Simulation summary

When FePtNi6 (P4/mmm) is calculated with PBEsol, the elastic stiffness c13 is 186.4 GPa, the elastic stiffness c33 is 321.1 GPa, the elastic stiffness c44 is 137.9 GPa and the largest local magnetic moment (spin contribution) is 2.805 Bohr magnetons.
When CoAgAl2 intermetallic (P4/mmm, no. 123) is calculated with PBEsol, the elastic stiffness c13 is 115.4 GPa, the elastic stiffness c33 is 152.8 GPa, the elastic stiffness c44 is 78.15 GPa and the largest local magnetic moment (spin contribution) is 0.502 Bohr magnetons.
When InGaS2 (indium gallium sulfide) (P-6m2, no. 187) is calculated with PBE+D3(BJ), the elastic stiffness c13 is 11.94 GPa, the elastic stiffness c33 is 38.33 GPa and the elastic stiffness c44 is 11.16 GPa.
When RuCoAl2 intermetallic (P4/mmm, no. 123) is calculated with PBEsol, the elastic stiffness c13 is 144.0 GPa, the elastic stiffness c33 is 341.4 GPa, the elastic stiffness c44 is 134.6 GPa, the Poisson's ratio (Voigt–Reuss–Hill average) is 0.258, the isotropic aggregate V_P is 7.071 km s⁻¹ and the v_t (polycrystal) is 4.038 km s⁻¹.
We ran LDA on GeSe2 (P-3m1) and found that its elastic stiffness c13 is 36.23 GPa, its elastic stiffness c33 is 30.39 GPa, its elastic stiffness c44 is 11.07 GPa and its Poisson's ratio (Voigt–Reuss–Hill average) is 0.323.
When ZrTaC2 (zirconium tantalum carbide) (P4/mmm, no. 123) is calculated with PBEsol, the elastic stiffness c13 is 112.8 GPa, the elastic stiffness c33 is 665.3 GPa, the elastic stiffness c44 is 186.3 GPa, the Poisson's ratio (Voigt–Reuss–Hill average) is 0.205, the isotropic aggregate V_P is 7.386 km s⁻¹ and the v_t (polycrystal) is 4.497 km s⁻¹.
We ran LDA on CdBe3SSe3 (R3m, no. 160) and found that its elastic stiffness c13 is 50.16 GPa, its elastic stiffness c33 is 143.3 GPa, its elastic stiffness c44 is 34.19 GPa, its Poisson's ratio (Voigt–Reuss–Hill average) is 0.293, its isotropic aggregate V_P is 5.277 km s⁻¹ and its v_t (polycrystal) is 2.854 km s⁻¹.
We ran LDA on InGaSeTe (R3m, no. 160) and found that its elastic stiffness c13 is 13.20 GPa, its elastic stiffness c33 is 32.23 GPa and its elastic stiffness c44 is 10.42 GPa.
We ran PBEsol on InYAl2N4 (indium yttrium aluminum nitride) (P-42m, no. 111) and found that its elastic stiffness c13 is 131.9 GPa, its elastic stiffness c33 is 217.8 GPa, its elastic stiffness c44 is 63.06 GPa, its Poisson's ratio (Voigt–Reuss–Hill average) is 0.342, its isotropic aggregate V_P is 6.829 km s⁻¹ and its v_t (polycrystal) is 3.346 km s⁻¹.
We ran LDA on AlB2-type magnesium diboride (P6/mmm, no. 191) and found that its elastic stiffness c13 is 39.54 GPa, its elastic stiffness c33 is 282.4 GPa and its elastic stiffness c44 is 80.41 GPa.
When CaPdBr6 (R-3) is calculated with PBE, the elastic stiffness c13 is 18.55 GPa, the elastic stiffness c33 is 39.58 GPa, the elastic stiffness c44 is 12.45 GPa, the Poisson's ratio (Voigt–Reuss–Hill average) is 0.306, the isotropic aggregate V_P is 2.715 km s⁻¹ and the v_t (polycrystal) is 1.437 km s⁻¹.
We ran optB88-vdW on Al3PAs2 (I-4m2, no. 119) and found that its elastic stiffness c13 is 52.12 GPa, its elastic stiffness c33 is 112.6 GPa, its elastic stiffness c44 is 56.96 GPa, its Poisson's ratio (Voigt–Reuss–Hill average) is 0.246, its empirically estimated Vickers hardness is 6.695 GPa and its isotropic aggregate V_P is 6.407 km s⁻¹.
As measured, Na (Im-3m) has a longitudinal speed of sound of 3310 m/s (293 K). As measured, Na (bcc, Im-3m) has a Poisson's ratio of 0.32 (polycrystal, derived from measured elastic moduli). When Na (P63/mmc) is calculated with PBEsol, the elastic stiffness c13 is 3.23 GPa, the elastic stiffness c33 is 15.31 GPa, the elastic stiffness c44 is 2.21 GPa, the Poisson's ratio (Voigt–Reuss–Hill average) is 0.354 and the isotropic aggregate V_P is 3.247 km s⁻¹.
We ran PBE on Ba3SeTe2 (P-6m2, no. 187) and found that its elastic stiffness c13 is 18.23 GPa, its elastic stiffness c33 is 60.82 GPa and its elastic stiffness c44 is 17.01 GPa.
When HfZrN2 (hafnium zirconium nitride) (P4/mmm, no. 123) is calculated with PBE, the elastic stiffness c13 is 108.8 GPa, the elastic stiffness c33 is 540.0 GPa, the elastic stiffness c44 is 117.0 GPa, the Poisson's ratio (Voigt–Reuss–Hill average) is 0.250, the isotropic aggregate V_P is 6.605 km s⁻¹ and the v_t (polycrystal) is 3.811 km s⁻¹.
We ran PBEsol on Ba3PbHf2O9 (barium lead hafnium oxide) (P4/mmm, no. 123) and found that its elastic stiffness c13 is 78.16 GPa, its elastic stiffness c33 is 294.8 GPa and its elastic stiffness c44 is 79.48 GPa.